| compound | symmetry | functional | result |
|---|---|---|---|
| intermetallic CaAg₈Zn₄ | I4/mmm, no. 139 | r2SCAN | elastic constant C11 147 GPa; elastic constant C12 62.4 GPa; elastic constant C13 66.5 GPa; elastic constant C33 134 GPa; elastic constant C44 19.4 GPa; elastic constant C66 24.9 GPa |
| intermetallic Sc₄RhIr₂ | R3̄m, no. 166 | r2SCAN | elastic constant C11 196 GPa; elastic constant C12 98.7 GPa; elastic constant C13 106 GPa; elastic constant C33 174 GPa; elastic constant C44 62.3 GPa; elastic constant C14 17.5 GPa |
| BaGeMoO₆ | P312, no. 149 | r2SCAN | elastic constant C11 216 GPa; elastic constant C12 118 GPa; elastic constant C13 54.1 GPa; elastic constant C33 112 GPa; elastic constant C44 33.7 GPa; elastic constant C15 21.2 GPa |
| Gd₂TiO₅ (gadolinium titanium oxide) | Pnma, no. 62 | r2SCAN | elastic constant C44 77.5 GPa; elastic constant C55 43.6 GPa; elastic constant C66 69.7 GPa |
| Rh7Pt5 | C2/m | r2SCAN | elastic constant C11 411 GPa; elastic constant C12 215 GPa; elastic constant C13 209 GPa; elastic constant C22 409 GPa; elastic constant C23 217 GPa; elastic constant C33 410 GPa |
| intermetallic TiPd₉Bi₂ | P4/mmm, no. 123 | r2SCAN | elastic constant C11 202 GPa; elastic constant C12 133 GPa; elastic constant C13 127 GPa; elastic constant C33 188 GPa; elastic constant C44 40.8 GPa; elastic constant C66 60.9 GPa |
| intermetallic Y₄InGa₁₂ | Im3̄m, no. 229 | r2SCAN | elastic constant C11 90.3 GPa; elastic constant C12 64.3 GPa; elastic constant C44 33.7 GPa |
| CuAlTeS | I212121 | r2SCAN | elastic constant C11 95.8 GPa; elastic constant C12 53.7 GPa; elastic constant C13 55.0 GPa; elastic constant C22 88.6 GPa; elastic constant C23 54.8 GPa; elastic constant C33 95.0 GPa |
| Mn₂ScO₄ (manganese scandium oxide) | Imma, no. 74 | r²SCAN+U | elastic constant C44 70.8 GPa; elastic constant C55 64.9 GPa; elastic constant C66 13.9 GPa |
| intermetallic Sc₄Ir₇Sn₆ | Im3̄m, no. 229 | r2SCAN | elastic constant C11 299 GPa; elastic constant C12 99.9 GPa; elastic constant C44 83.8 GPa |
| ZrOsP (zirconium osmium phosphide) | Pnma, no. 62 | r2SCAN | elastic constant C44 140 GPa; elastic constant C55 139 GPa; elastic constant C66 122 GPa |
| BiSc₂WO₈ (bismuth scandium tungsten oxide) | Cmmm, no. 65 | r2SCAN | elastic constant C11 400 GPa; elastic constant C12 21.4 GPa; elastic constant C13 137 GPa; elastic constant C22 313 GPa; elastic constant C23 113 GPa; elastic constant C33 349 GPa |
| Hf2N2Te | P-3m1 | r2SCAN | elastic constant C11 258 GPa; elastic constant C12 125 GPa; elastic constant C13 84.3 GPa; elastic constant C33 250 GPa; elastic constant C44 84.3 GPa; elastic constant C14 1.6 GPa |
| C₁₂H₁₀O₂ | P1̄, no. 2 | r²SCAN+rVV10 | elastic constant C11 27.3 GPa; elastic constant C12 9.3 GPa; elastic constant C13 7.1 GPa; elastic constant C22 19.8 GPa; elastic constant C23 9.3 GPa; elastic constant C33 34.8 GPa |
| 4H-Au | P63/mmc | r2SCAN | elastic constant C11 196 GPa; elastic constant C12 148 GPa; elastic constant C13 128 GPa; elastic constant C33 186 GPa; elastic constant C44 13.8 GPa |
| Sr2YPdO6 | P21/c | r2SCAN | elastic constant C11 211 GPa; elastic constant C12 123 GPa; elastic constant C13 100 GPa; elastic constant C22 210 GPa; elastic constant C23 84.9 GPa; elastic constant C33 250 GPa |
| intermetallic Ag₅In | C2/m, no. 12 | r2SCAN | elastic constant C11 146 GPa; elastic constant C12 79.1 GPa; elastic constant C13 68.2 GPa; elastic constant C22 141 GPa; elastic constant C23 69.5 GPa; elastic constant C33 152 GPa |
| La6PtZn5 | Cmmm | r2SCAN | elastic constant C11 91.7 GPa; elastic constant C12 33.4 GPa; elastic constant C13 42.0 GPa; elastic constant C22 92.0 GPa; elastic constant C23 41.4 GPa; elastic constant C33 84.1 GPa |
| C₁₁H₁₁Br₂N₂Sb | P2₁/m, no. 11 | r²SCAN+rVV10 | elastic constant C11 17.0 GPa; elastic constant C12 12.3 GPa; elastic constant C13 10.2 GPa; elastic constant C22 30.3 GPa; elastic constant C23 6.6 GPa; elastic constant C33 18.9 GPa |
| ScNbB₄ (scandium niobium boride) | Immm, no. 71 | r2SCAN | elastic constant C44 258 GPa; elastic constant C55 259 GPa; elastic constant C66 276 GPa |
| WCl4 | P-1 | r²SCAN+U+rVV10 | elastic constant C45 1.7 GPa; elastic constant C46 0.6 GPa; elastic constant C56 -2.1 GPa |
| La₄Bi₂N₂S | C2/m, no. 12 | r²SCAN+rVV10 | elastic constant C46 -1.9 GPa |
| ZnTa₂O₆ (zinc tantalum oxide) | C2/m, no. 12 | r2SCAN | elastic constant C44 32.9 GPa; elastic constant C55 70.0 GPa; elastic constant C66 36.7 GPa; elastic constant C15 7.9 GPa; elastic constant C25 -22.1 GPa; elastic constant C35 -3.6 GPa |
| La₃Cd₂As₆ (lanthanum cadmium arsenide) | C2/m, no. 12 | r2SCAN | elastic constant C46 3.0 GPa |
| WTeO₆ | R3̄, no. 148 | r2SCAN | elastic constant C11 200 GPa; elastic constant C12 -60.6 GPa; elastic constant C13 65.4 GPa; elastic constant C33 285 GPa; elastic constant C44 152 GPa; elastic constant C14 -68.1 GPa |
| BaVOF₅ | Pbcm, no. 57 | r2SCAN | elastic constant C11 52.4 GPa; elastic constant C12 15.5 GPa; elastic constant C13 18.5 GPa; elastic constant C22 51.8 GPa; elastic constant C23 28.1 GPa; elastic constant C33 77.4 GPa |
| Na3Tl2InO6 | C2/m | r2SCAN | elastic constant C11 197 GPa; elastic constant C12 80.2 GPa; elastic constant C13 46.0 GPa; elastic constant C22 199 GPa; elastic constant C23 45.7 GPa; elastic constant C33 131 GPa |
| BaPtGeO₆ | P312, no. 149 | r2SCAN | elastic constant C11 204 GPa; elastic constant C12 106 GPa; elastic constant C13 57.0 GPa; elastic constant C33 118 GPa; elastic constant C44 34.8 GPa; elastic constant C15 -17.4 GPa |
| intermetallic CaNi₃ZnAl | P2/m, no. 10 | r2SCAN | elastic constant C46 -4.6 GPa |
| MgZnGe2O6 | C2/c | r2SCAN | elastic constant C46 25.6 GPa |
| Ag₂SnTe₂ (silver tin telluride) | Pm, no. 6 | r²SCAN+rVV10 | elastic constant C46 0.4 GPa |
| intermetallic Ta₂NbZn | P2₁/m, no. 11 | r2SCAN | elastic constant C11 240 GPa; elastic constant C12 138 GPa; elastic constant C13 127 GPa; elastic constant C22 260 GPa; elastic constant C23 120 GPa; elastic constant C33 259 GPa |